{"formula": "monoclinic HfO2", "sg": "P2_1/c", "case": "carbon-on-oxygen substitution neighboring a vacant oxygen site, charge +1, spin 1/2, on the O site with 4 Hf at a mean 2.20 Å and the O site with 3 Hf at a mean 2.08 Å, about C1 symmetry, nucleus: Hf with 6 O at 2.05 to 2.23 Å and 1 C at 2.34 Å, 2.34 Å from the atom with the most spin", "xc": "DD-PBE0 on HSE06 geometries", "remark": "this charge is never the stable one; the isotropic part lacks core polarization", "isotropic component of the ¹⁷⁷Hf hyperfine tensor [MHz]": 79.4, "axial part (A∥ − A_iso)/2 of the ¹⁷⁷Hf hyperfine tensor [MHz]": 12.3}